r²SCAN gives tetragonal Au₂Al (I4₁/amd) a lattice constant a of 2.998 angstrom, a c of 23.02 angstrom, a calculated density of 13.51 g/cm3, an average nearest-neighbor distance ⟨dNN⟩ of 2.675 angstrom and a smallest interatomic separation of 2.675 angstrom.
PBEsol gives Sn(Al) in AuCu3-type uranium trialuminide (1 out of 24) (remark: not the ground state) a lattice constant a of 4.232 angstrom, a ⟨d⟩ from the doped site to its 12 NNs of 3.043 angstrom and an atomic volume change ΔΩ/Ω0 of 1.091 %.